Formula  Symmetry  Functional  Result
Cs3Cd2Br5Cl2  I4/mmm  r²SCAN+rVV10  average QTAIM charge of Cs 0.87 e; average QTAIM charge of Cd 1.12 e; average QTAIM charge of Br -0.66 e; average QTAIM charge of Cl -0.76 e
ZrTaMoIr  F-43m, No. 216  DFT (r2SCAN)  D(EF) with spin-orbit interaction 0.22 per eV per atom
Zr6NbAu  I4/mmm, No. 139  DFT (r2SCAN)  (ρλ)_max (worst transport axis) 18.9 ×10⁻¹⁶ Ω m²
Ca2PtGa2  C2/m, No. 12  DFT (r2SCAN)  bulk modulus K 56 GPa
orthorhombic cesium lead bromide  -  r²SCAN+rVV10  5p orbital population per Cs atom (occupied states) 6.0; VBM-referenced center of mass of the occupied Cs 5p partial DOS -6.86 eV; 6s orbital population per Pb atom (occupied states) 2.0; VBM-referenced center of mass of the occupied Pb 6s partial DOS -6.35 eV; 6p orbital population per Pb atom (occupied states) 1.4; 4p orbital population per Br atom (occupied states) 5.5
LuCo(CO3)2  R-3, No. 148  r²SCAN+U  2p orbital population per C atom (occupied states) 1.4; VBM-referenced center of mass of the occupied C 2p partial DOS -9.73 eV; 2p orbital population per O atom (occupied states) 4.6; VBM-referenced center of mass of the occupied O 2p partial DOS -6.80 eV
Hf2ZrNi2  P4/mbm  DFT (r2SCAN)  width of the hyperbolic frequency range 0.00 eV; average interband ε₂ between 800 and 2500 nm 56
Ni14CuAl  Amm2  DFT (r2SCAN)  net magnetization 0.59 T; spin polarization P at the Fermi energy -65 %
Y3Ga8  C2/m, No. 12  DFT (r2SCAN)  shear modulus G 55.5 GPa; Young's modulus of elasticity 135 GPa; Poisson ratio 0.22; mass density 6.26 g/cm^3; bulk modulus 79.8 GPa; universal anisotropy factor AU 0.27
Ti2Pd3Au2  C2/m, No. 12  DFT (r2SCAN)  bare intraband plasma frequency ħω_p 3.26 eV; minimum Drude plasma frequency over polarization directions 2.89 eV; lowest plasmon frequency 10.71 eV; solar absorptance at zero transmittance 44 %; T_lum (film thickness 10 nm) 19 %; width of the hyperbolic frequency range 0.00 eV
In3Se4  R-3m, No. 166  r²SCAN+rVV10  elastic constant C11 96.9 GPa; elastic constant C12 37.2 GPa; elastic constant C13 21.4 GPa; elastic constant C33 45.1 GPa; elastic constant C44 12.9 GPa; elastic constant C14 1.3 GPa
beta-iron tetraphosphide  -  DFT (r2SCAN)  pressure derivative of the band gap 2.4 meV/GPa; calculated dE_g/d ln V -0.36 eV; calculated rate of change of the minimum vertical gap with the natural logarithm of volume -0.21 eV; bulk modulus 146 GPa